Compound	Symmetry	System	Method	Remark	Result
InGaZnO4 (amorphous)	-	O atom (bonded to 2 In and 1 Ga; 3.54 Å from the defect) at an O vacancy holding one H (charge +1; as H on metal; the missing O was bonded to 2 In and 1 Zn; nearest metals In at 2.0 Å, In at 2.2 Å, Zn at 2.6 Å, Ga at 3.4 Å and Ga at 3.6 Å)	r²SCAN	such values missed their lab check; a learned potential made the glass; includes a lasting rearrangement of the glass	electric quadrupole coupling constant C_Q of the O-17 nucleus 5.62 MHz; EFG tensor asymmetry 0.71
Si(100)-(2×1), with one H on each dimer atom	-	band of the bend of SiH bonded to Ru and three Si (the lower in wavenumber of 2 such; one mode per cell) at the reacting site after the step Si-H* + RuCp2 → Si-Ru(C5H5)* + CpH, 1.2 nm² cell	GGA-PBEsol	not checked against measurements; the product may have lower forms; rough, from few k-points	absolute IR intensity A per cell (E ∥ surface, both directions summed) 84 km/mol
HfSi	Pnma	Hf-Si divacancy	r²SCAN	not checked against measurements	pressure derivative of the migration enthalpy, ∂Hm/∂p, for hops along b -3.7 Å^3; ν0 (Vineyard), b-axis hop 94 THz; unstable-mode frequency (magnitude) at the saddle point for diffusion along the b axis 1.8 THz
beta-ZrF4 (100)	-	ligand transfer F* + AlCl(CH3)2 → CH3* + AlFCl(CH3), which hands CH3 to a top Zr atom (originally bonded to 6 F), 1.54 nm² surface cell	r2SCAN+rVV10	this method missed its lab check on barriers; a higher saddle may lie on the way; the barrier may be largely the molecule's release from another site	Ea from the adsorbed state 0.90 eV; transition-state energy relative to the separated reactants -0.92 eV; reverse barrier from the adsorbed products 0.62 eV; effective barrier including desorption, defined as the largest rise from any state to a later state 2.22 eV
β-N4Si3	-	platinum interstitial (Pt_{i}), charge +1, spin 1/2, about Ci symmetry, nucleus: Si with 4 N at 1.73 to 1.74 Å, 5.65 Å from the atom with the most spin, mean of 2 alike	r2SCAN on HSE06 geometries	the isotropic part lacks core polarization	A_iso(²⁹Si) -0.69 MHz; anisotropic part b of the silicon-29 hyperfine interaction (where A∥ = a + 2b) -0.19 MHz
clean Ru(0001)	-	P atom (bonded to 3 Ru of the surface) of reacted PH3 (split into P (on Ru) and 3 × H (on Ru)), areal coverage of 0.99 per square nanometer	r2SCAN ΔSCF on r2SCAN+rVV10 geometries	not checked against measurements; other products may be lower	P 2p3/2 CLS relative to P coordinated to 3 H in an isolated PH3 molecule, with the pre-adsorption surface work function added -3.81 eV; initial-state P 2p3/2 binding energy shift (vs. P bound to 3 H in gaseous PH3, work function of the adsorbate-free surface added) 0.78 eV; P 2p3/2 binding-energy shift due to final-state effects, relative to phosphorus bonded to 3 hydrogen atoms in gaseous PH3, after adding the work function of the surface without adsorbates -4.59 eV
6-layer stack of InSe in AbbA BccB AbbA BccB AbbA BccB stacking	-	sites labeled bottom to top, uppercase for anions and lowercase for cations	optB86b-vdW	not checked against measurements	mean electrostatic potential at the atomic positions in layer 2 referenced to that in layer 1 (bottom layer counted first) 10.4 mV; mean electrostatic potential at the atomic positions in layer 3 referenced to that in layer 2 (bottom layer counted first) 15.0 mV; mean electrostatic potential at the atomic positions in layer 4 referenced to that in layer 3 (bottom layer counted first) -10.9 mV; mean electrostatic potential at the atomic positions in layer 5 referenced to that in layer 4 (bottom layer counted first) 8.4 mV; mean electrostatic potential at the atomic positions in layer 6 referenced to that in layer 5 (bottom layer counted first) -30.7 mV
bare, unpassivated (100) MgO	-	O atom (bonded to H and C, and to Mg of the surface; donating an H bond to O) of intact adsorbed MeOH, areal coverage of 0.71 per square nanometer	HSE06 ΔSCF on r2SCAN+rVV10 geometries	-	oxygen 1s ionisation energy referred to the adsorbate-free surface's vacuum level after calibration against a single measured line 537.44 eV; ΔEB(O 1s) relative to the substrate line 3.75 eV
CCCC* → CCC* + C* on Al-terminated Al3Ti(110)	-	-	r2SCAN+rVV10//rev-vdW-DF2	the same calculation in rev-vdW-DF2 missed its lab check; the surface itself rearranges	activation energy from the adsorbed reactant 0.53 eV
the gas-phase ligand exchange HfF4 + AlCl3 → HfClF3 + AlCl2F	-	-	CCSD(T)//ωB97X-D3(BJ)	not checked against measurements	molar reaction enthalpy ΔrH at T = 298 K -5.4 kJ/mol
hydroxylated monoclinic HfO2(-111), with 2.3 terminal OH and 2.3 bridging OH per nm²	-	surface Hf atom (bonded to 6 O, and to O of the adsorbate; 1.7 Å below the adsorbate-free surface's top heavy atom) beside adsorbed atomic O, coverage 0.76 per nm²	r2SCAN ΔSCF on r2SCAN+rVV10 geometries	its lab check passed, but had no case like this; its calibration, in a metal, may not carry over; less sure for a transition metal in a compound	hafnium 4f7/2 ionisation energy referred to the adsorbate-free surface's vacuum level after calibration against a single measured line 21.38 eV
reaction Ni(iPr-amd)2* → Ni(CH3CH(CH3)NC(CH3)NC(CH3)CH3)(iPr-amd)* + H* on Al/Ni-terminated NiAl(110) precovered with 2.4 CH3 per nm²	-	1.64 nm² cell, iPr-amd: N,N'-diisopropylacetamidinate	optB88-vdW//rev-vdW-DF2	the same calculation in rev-vdW-DF2 missed its lab check on clean surfaces' barriers; the surface itself rearranges	transition-state level on the energy profile, with the gas-phase reactant as zero -1.44 eV
amorphous 3:2:1 indium-gallium-zinc oxide	-	O atom (bonded to 3 In and 1 Ga; 3.95 Å from the defect) at interstitial H (charge -1; as a hydroxyl; nearest metals Ga at 2.4 Å, Zn at 2.6 Å, In at 2.7 Å, Ga at 2.8 Å and In at 2.9 Å)	r²SCAN	not checked against measurements; a learned potential made the glass; it may ionize in a larger cell; metals trap two of the electrons, and in HSE06 such forms are almost never as stable as charge +1; without the cell's charged background, about 0.2 eV higher per unit of positive charge; with the core hole its sign may differ	O 1s binding energy shift in the initial-state approximation, relative to the O mean in the pristine film 0.81 eV; initial-state O 1s core-level binding energy shift relative to the same atom in the defect-free structure 0.14 eV
elementary step *Al(CH3)3Cl + *MoCl3 → *Al(CH3)2Cl + *Mo(CH3)Cl3 on the Mo(111) surface	-	-	RPBE//rev-vdW-DF2	the barrier may be far too high, as the path may not begin at the reactant's lowest pose; only an estimate, as no saddle converged	activation energy relative to the separately adsorbed reactants 2.63 eV
In2O3 (Ia-3) at a substitutional Sn doping level of 1.9×10²¹/cm³ (6.25% of In positions)	-	ordered neutral dopants, site CN = 6 (O neighbors), undoped-host lattice (r2SCAN), site sym. -3, w/o SOC	LAK on r2SCAN geometries	the same calculation in HSE06 missed its lab check; another form is close in energy, and other methods may prefer it	calculated bandgap shift of the undoped host with the same number of added electrons and a uniform compensating background -0.014 eV; increase in the absorption threshold energy on adding the same number of electrons to the undoped host in jellium 1.671 eV; conductivity effective mass of the undoped host with an equal electron concentration in jellium 0.462 m_e; bare free-carrier plasmon energy of the impurity-free host with the same number of added electrons in jellium 2.39 eV
single Ti atom on S-deficient freestanding monolayer GaS, one S atom removed from the top surface	-	-	r2SCAN+rVV10	this method missed its lab check; a lower state that displaces an atom of the sheet isn't counted	adsorption energy at the most stable site, relative to the isolated atom (positive = bound) 4.13 eV; adsorption energy at the most stable site relative to bulk Ti, negative if more stable than the bulk 0.74 eV; energy of the lowest-energy site referenced to the adatom on the pristine sheet -2.92 eV